{"formula": "ordered Sn₀.₂₅Ge₀.₇₅", "sg": "Cmcm, no. 63", "case": "(001) surface plane, 6.3 Å slab, dangling bonds saturated with H", "xc": "optB88-vdW", "surface energy relative to the bulk and H2 molecules [J/m²]": 0.381}
{"formula": "Au₂Pd₃Sn₂", "sg": "C2/m, no. 12", "case": "(100) surface plane, 9.0 Å slab", "xc": "SOGGA", "work function [eV]": 4.63}
{"formula": "Sr2Pb", "sg": "Pnma", "case": "(001) surface, 5.0 Å film", "xc": "HISS+SOC", "remark": "doubtful: the gap is so narrow that the bands may be crossed or inverted", "calculated smallest direct gap [eV]": 0.124}
{"formula": "HgSSe₂Zn₂", "sg": "Cm, no. 8", "case": "(010) surface plane, 6.0 Å slab", "xc": "HISS", "electron affinity [eV]": 3.73}
{"formula": "Cr₂Ir", "sg": "Fd3̄m, no. 227", "case": "Cu_Cr, 1/16 substitution", "xc": "r2SCAN", "substitution energy [eV]": 0.97}
{"formula": "CuFeCoSn2", "sg": "Pmma", "xc": "PBEsol", "volume [Å³ per atom]": 15.0}
{"formula": "AuTa₃V₈", "sg": "P3m1, no. 156", "case": "neutral Va_Ta (next to 1 Au, 3 Ta and 12 V), 36-atom simulation cell, with respect to the elemental phases", "xc": "HSE06", "remark": "doubtful: it includes the strain energy of another functional's geometry", "formation energy [eV]": 5.63}
{"formula": "ordered GaP₀.₄Sb₀.₆", "sg": "Imm2, no. 44", "xc": "HSE06", "lattice constant a [Å]": 4.145, "lattice constant b [Å]": 20.70, "lattice constant c [Å]": 5.867, "density [g/cm³]": 5.118, "mean distance to the nearest neighbour [Å]": 2.462, "shortest distance between two atoms [Å]": 2.371}
{"formula": "Ni₃Pt₂", "sg": "I4/mmm, no. 139", "case": "(110) surface plane, 3.8 Å slab", "xc": "HSEsol", "remark": "doubtful: the cells may be in different spin or electronic states, so their differences needn't come from the stated change", "work function [eV]": 5.19}
{"formula": "ZnHfN2", "sg": "R-3m", "case": "(10-10) surface, 9.5 Å film", "xc": "PBEsol", "work function [eV]": 4.54}
{"formula": "GaMgPd₄Zn₂", "sg": "P4/mmm, no. 123", "xc": "WC", "density of states within about 0.4 eV of the Fermi level [states/eV per atom]": 0.308}
{"formula": "rock salt strontium polonide", "case": "(001) surface plane, 6.8 Å slab", "xc": "HISS+SOC", "ionization potential [eV]": 4.41}
{"formula": "CrO₅P", "sg": "P4/n, no. 85", "xc": "HSE06", "mean electron effective mass [electron masses]": 2.34}
{"formula": "C₂SiSnZr₄", "sg": "P6̄m2, no. 187", "case": "neutral v_C, periodic cell with 32 atoms", "xc": "HSE06", "density of states within about 0.4 eV of the Fermi level [states/eV per atom]": 0.346}
{"formula": "BeSnPAs", "sg": "Cc", "case": "Al substituting for Be, 1 in 8", "xc": "vdW-DF-cx", "remark": "doubtful: it includes the strain energy of another functional's geometry", "substitution energy [eV]": 0.41}
{"formula": "Ac₂MgO₄", "sg": "I4/mmm, no. 139", "case": "(100) surface plane, 7.9 Å slab", "xc": "HSE06", "ionization potential [eV]": 4.89}